compound; symmetry; functional; formation energy [eV/atom]
tetragonal TaRu2Ag; I-4m2; r2SCAN-L; 0.2
MgYPt2Al2; P-3m1; DFT-LDA; -1.0